First-principles data

cubic Rh7In (Fm-3m, No. 225); r2SCAN; Bader volume averaged over Rh sites 14.6 Å³; Bader volume averaged over In sites 12.6 Å³
monoclinic GaZr5S8 (C2/m, No. 12); r2SCAN; Bader volume averaged over Ga sites 29.2 Å³; Bader volume averaged over Zr sites 13.2 Å³; Bader volume averaged over S sites 26.6 Å³
rhombohedral TaV2C2 (R-3m, No. 166); r2SCAN; Bader volume averaged over Ta sites 10.6 Å³; Bader volume averaged over V sites 11.4 Å³; Bader volume averaged over C sites 11.0 Å³
tetragonal ordered TiTa2.5Nb0.5 (I4/mmm, No. 139); r2SCAN; Bader volume averaged over Ti sites 11.5 Å³; Bader volume averaged over Ta sites 20.4 Å³; Bader volume averaged over Nb sites 17.7 Å³
monoclinic Na3ScPu2Se6 (C2/m, No. 12); r2SCAN+rVV10; Bader volume averaged over Na sites 9.5 Å³; Bader volume averaged over Sc sites 11.1 Å³; Bader volume averaged over Pu sites 21.3 Å³; Bader volume averaged over Se sites 36.6 Å³
monoclinic Y2MnScS6 (P2_1/c, No. 14); r2SCAN; Bader volume averaged over Y sites 14.4 Å³; Bader volume averaged over Mn sites 10.0 Å³; Bader volume averaged over Sc sites 9.9 Å³; Bader volume averaged over S sites 25.8 Å³
orthorhombic La5PdBi2 (Pnma, No. 62); r2SCAN+rVV10; Bader volume averaged over La sites 27.7 Å³; Bader volume averaged over Pd sites 33.9 Å³; Bader volume averaged over Bi sites 42.9 Å³
PbZnCoF6 (P-31c); r2SCAN+U; Bader volume averaged over Pb sites 22.3 Å³; Bader volume averaged over Zn sites 8.6 Å³; Bader volume averaged over Co sites 9.2 Å³; Bader volume averaged over F sites 15.0 Å³